Computed values

1. HfI<sub>4</sub>···H pre-reaction complex for gas-phase abstraction leading to HfI<sub>3</sub> + HI, doublet spin state: PW6B95-D3(BJ)//ωB97X-D3(BJ) (remark: not checked against measurements; strong spin-orbit coupling is left out) H(298 K) − ΣH(free reactants, 298 K) -39.0 kJ/mol